RbMgSb in No. 129 by DFT (LDA) => formation energy from the elements -0.63 eV/atom
NaPSe3 in P-1 by DFT-r2SCAN (remark: doubtful: it includes the strain energy of another functional's geometry) => formation energy from the elements -0.52 eV/atom
CsKNaUCl6 in F-43m by OFR2 => formation energy from the elements -1.99 eV/atom
Cu₃GaAl₂Se₆ in No. 5 by r2SCAN+D3(BJ)-ATM => formation energy from the elements -0.68 eV/atom
Am₄AsP₃ in No. 221 by DFT-PBEsol => formation energy from the elements -1.25 eV/atom
WTi₂O₆ in No. 162 by DFT-PBEsol => formation energy from the elements -2.66 eV/atom
Zr₃Au₃Cu₂ in No. 189 by r2SCAN+D3(BJ)-ATM => formation energy from the elements -0.42 eV/atom
SnWMoS₆ in No. 8 by rev-vdW-DF2 => formation energy from the elements -0.63 eV/atom
Hf₆In₂N in No. 164 by DFT-PBEsol => formation energy from the elements -0.59 eV/atom
Cd₂ZnS₃ in No. 31 by PET-OMat-S (machine-learned potential) => formation energy from the elements -0.69 eV/atom
Cu₂SiS₂Se in No. 44 by DFT-PBEsol => formation energy from the elements -0.43 eV/atom
La₃Bi₂Te in No. 71 by DFT-HSE06 (remark: doubtful: it includes the strain energy of another functional's geometry) => formation energy from the elements -1.51 eV/atom
Mg₂In₄AlZnSn₄ in No. 23 by vdW-DF3-opt1 (remark: doubtful: it includes the strain energy of another functional's geometry) => formation energy from the elements -0.01 eV/atom
Li2ZnGeO4 in Pmn21 by DFT-PBEsol => formation energy from the elements -1.92 eV/atom
BaB₂GeO₆ in No. 148 by MACE-MPA-0 (machine-learned potential) => formation energy from the elements -2.52 eV/atom
FeCo4Ni7 in P-1 by BEEF-vdW (remark: doubtful: it includes the strain energy of another functional's geometry) => formation energy from the elements -0.01 eV/atom
PdNi₃GeSi in No. 156 by DFT-HSE06 (remark: doubtful: it includes the strain energy of another functional's geometry) => formation energy from the elements -0.45 eV/atom
LaIrAl in P-62m by vdW-DF-C09 (remark: doubtful: it includes the strain energy of another functional's geometry) => formation energy from the elements -0.76 eV/atom
Mo₃S₂Se₃Te in No. 8 by PET-OMAD-S+D3(BJ) (machine-learned potential) => formation energy from the elements -0.75 eV/atom
Sr₂Ag₂In in No. 15 by r2SCAN+rVV10 (remark: doubtful: it includes the strain energy of another functional's geometry) => formation energy from the elements -0.39 eV/atom
PdAu₃In₃Sn₃ in No. 156 by DFT-r2SCAN => formation energy from the elements -0.27 eV/atom
Ti₂VSe₆ in No. 12 by r2SCAN+D3(BJ) (remark: doubtful: it includes the strain energy of another functional's geometry) => formation energy from the elements -1.12 eV/atom
Ti₆GaN in No. 148 by DFT-PBEsol => formation energy from the elements -0.67 eV/atom
Sc₉Bi₃C₂N in No. 164 by DFT-HSE06 => formation energy from the elements -0.86 eV/atom
Cu3InSe4 in I-42m by SevenNet-0 (machine-learned potential) => formation energy from the elements -0.29 eV/atom
CaZn₃Ta₄N₄O₈ in No. 111 by DFT-PBEsol => formation energy from the elements -1.66 eV/atom
Ca₂Cu₂PAs in No. 187 by BEEF-vdW => formation energy from the elements -0.83 eV/atom
CaAgGa₄ in No. 12 by PET-OMAD-S (machine-learned potential) => formation energy from the elements -0.28 eV/atom
CaAg₂In in No. 194 by WC (remark: doubtful: it includes the strain energy of another functional's geometry) => formation energy from the elements -0.33 eV/atom
HfZrNb3MoN6 in Amm2 by DFT-HSE06 (remark: doubtful: it includes the strain energy of another functional's geometry) => formation energy from the elements -1.21 eV/atom
Si₆CSn₄Ge in No. 1 by DFT-r2SCAN => formation energy from the elements 0.27 eV/atom
CsRbNiBi₂ in No. 63 by DFT-PBEsol => formation energy from the elements -0.23 eV/atom